Simulation summary

Within DFT (r2SCAN), monoclinic LaSrC4 [C2/m] is found to have a resistivity times mean free path along worst axis of 44.6 ×10⁻¹⁶ Ω m².

Within DFT (r2SCAN), CaMgCu17 [R3m] is found to have a resistivity times mean free path along worst axis of 12.5 ×10⁻¹⁶ Ω m².

trigonal Sn6MgBa2 [P-3m1] was studied in DFT (r2SCAN), where its resistivity times mean free path along worst axis equals 55.8 ×10⁻¹⁶ Ω m².

Within DFT (r2SCAN), rhombohedral Ag2CuMg4 [R-3m] is found to have a resistivity times mean free path along worst axis of 21.3 ×10⁻¹⁶ Ω m².

orthorhombic Cu3Sc2 [Cmce] was studied in DFT (r2SCAN), where its resistivity times mean free path along worst axis equals 17.4 ×10⁻¹⁶ Ω m².

orthorhombic Ga3Au2Y3 [Cmcm] was studied in DFT (r2SCAN), where its resistivity times mean free path along worst axis equals 47.3 ×10⁻¹⁶ Ω m².

Sn2AsS [R-3m] was studied in DFT (r2SCAN), where its resistivity times mean free path along worst axis equals 13.2 ×10⁻¹⁶ Ω m².

orthorhombic Yb3SiO [Pnma] was studied in DFT (r2SCAN), where its resistivity times mean free path along worst axis equals 126 ×10⁻¹⁶ Ω m².

Within DFT (r2SCAN), orthorhombic Ir5Ni [Cmmm] is found to have a resistivity times mean free path along worst axis of 7.71 ×10⁻¹⁶ Ω m² and a spin polarisation of current of -25 %.

TaMoCo6 [Pmm2] was studied in DFT (r2SCAN), where its resistivity times mean free path along worst axis equals 48.9 ×10⁻¹⁶ Ω m².

Within DFT (r2SCAN), YTiAs2 [R-3m] is found to have a resistivity times mean free path along worst axis of 33.6 ×10⁻¹⁶ Ω m².

Within DFT (r2SCAN), rhombohedral In2CuPd3Mn2 [R3m] is found to have a resistivity times mean free path along worst axis of 14.1 ×10⁻¹⁶ Ω m² and a spin polarisation of current of 46 %.